Calculated properties

compound & symmetry & functional & result \\
\hline
Ti8C3N2 & C2/m & r2SCAN meta-GGA & average interband contribution to Im(ε) in the 800–2500 nm range 31 \\
Rb2Sc2HfTe6 & C2/m & r2SCAN+rVV10 & number of electrons in occupied 4p states per Rb atom 6.0; mean energy of the filled rubidium 4p states measured from the valence band edge -11.87 eV; number of electrons in occupied 3d states per Sc atom 1.7; number of electrons in occupied 5d states per Hf atom 2.7; number of electrons in occupied 5s states per Te atom 1.8; mean energy of the filled tellurium 5s states measured from the valence band edge -10.76 eV \\
RbNiPu2S4 & Cmcm & r2SCAN meta-GGA & average net Bader charge per Rb atom 0.82 e; average net Bader charge per Ni atom 0.47 e; average net Bader charge per Pu atom 1.76 e; average net Bader charge per S atom -1.20 e \\
Ag4Al3 & P-1 & r2SCAN meta-GGA & number of electrons in occupied 4d states per Ag atom 9.8; centre of gravity of the occupied Ag 4d states with respect to the Fermi energy -5.77 eV; number of electrons in occupied 3p states per Al atom 2.5; centre of gravity of the occupied Al 3p states with respect to the Fermi energy -4.04 eV \\
V2Fe21B6 & Fm-3m & r2SCAN + spin-orbit coupling & spin magnetisation 1.77 T \\
TlMnFe2Cl8 & P1 & r2SCAN+U+rVV10 & Mn magnetic moment -4.39 μ_B \\
BaO & P63/m & r2SCAN+rVV10 shifted to the HSE06 gap & calculated absorption threshold measured from the band-gap energy 1.11 eV; optical absorption edge at 10 μm⁻¹ (direct transitions only) 4.16 eV; coefficient of direct absorption for 589 nm light 0.00 per μm; ideal solar cell efficiency for a 0.5 μm thick absorber with direct absorption only 1.1 % \\
HfTi2Ni3PdAs4 & Pm & r2SCAN meta-GGA & average QTAIM atomic volume of Hf 13.3 Å3; average QTAIM atomic volume of Ti 10.3 Å3; average QTAIM atomic volume of Ni 12.9 Å3; average QTAIM atomic volume of Pd 16.8 Å3; average QTAIM atomic volume of As 20.0 Å3 \\